Calculated properties

Cu2GeSe3 [Cc]
functional: r²SCAN
magnetization M: 0.00 Bohr magnetons per atom

TaLiO2F2 [I-4m2, No. 119]
functional: HSE06
calculated band-gap energy: 3.96 eV